Computed values

1. WMo2S3Se3 (Cm): GFN1-xTB (tight binding) (remark: doubtful: it relaxed to a cell whose proportions differ from the given one's by over 8%) hole mass (harmonic mean over directions) 0.989 m_e
2. TiSn₂NbTe₈ (P3m1, #156): rVV10 bulk modulus 33 GPa
3. BaGdS₂ (R3̄m, #166), under biaxial strain of -3.6% in the (0001) plane, other dimensions fixed: DFT-r2SCAN net moment 1.8 μB per atom
4. La4AlSiNO8 (P21/c): MACE-MPA-0 (machine-learned potential) bulk modulus 117 GPa
5. MgPt₂Si₂ (Cmcm, #63): MACE-MPA-0 (machine-learned potential) elastic Debye temperature 263.3 K
6. PuCu2Si2 (I4/mmm): DFT-r2SCAN volume 16 Å³ per atom
7. Cu2MnGeSe4 (I-42m): PET-OMat-S (machine-learned potential) shear modulus (Hill average) 22.28 GPa, Young's modulus (Hill average) 59.25 GPa, elastic constant C11 77.09 GPa, elastic constant C12 52.29 GPa, elastic constant C13 46.81 GPa, elastic constant C33 75.58 GPa
8. CaAuBi (P6₃mc, #186), +3% isotropic strain within the (0001) plane: MS-PBEl density of states within about 0.2 eV of the Fermi level 0.126 states/eV per atom, energy relative to the unstrained cell 17.80 meV/atom, mean in-plane stress, positive in tension 3.422 GPa
9. IrCo3Ni2 (Amm2): DFT (LDA) density of states within about 0.2 eV of the Fermi level 1.231 states/eV per atom, spin polarisation near the Fermi level -31.12 %, largest spin moment on one atom 1.759 μB
10. LiAlTi2O6 (Pmm2): SevenNet-l3i5 (machine-learned potential) (remark: doubtful: it relaxed to a cell whose proportions differ from the given one's by over 8%) energy of formation -2.7 eV per atom
11. Sc₂Zr₃Co₂ (C2/m, #12): DFT-PBEsol lowest optical phonon at the zone centre (negative if imaginary) 92.15 cm⁻¹
12. ordered Mg₀.₅Hg₀.₅Te (Pmn2₁, #31), uniaxial strain ε = +1.5% along [010]: PBEsol+D3 mean electron mass 0.08 electron masses
13. TiMo₃S₄Se₄ (P3m1, #156): optB88-vdW (remark: doubtful: it includes the strain energy of another functional's geometry) energy of formation -1.0 eV per atom
14. RbVS₂ (R3̄m, #166): DFT-HSE06 (remark: doubtful) calculated band gap 2.0 eV
15. CuGaO₂ (C2, #5), C2 configuration: r2SCAN-L (remark: doubtful: the average over energy may be far from the value at the Fermi level itself, and can even change the other way) density of states within about 0.4 eV of the Fermi level 0.321 states/eV per atom
16. K₃SF (Pm3̄m, #221): DFT-r2SCAN elastic constant C44 11.04 GPa, Poisson's ratio (Hill average) 0.256, longitudinal speed of sound in a polycrystal 4.753 km/s, transverse speed of sound in a polycrystal 2.724 km/s, elastic Debye temperature 307.0 K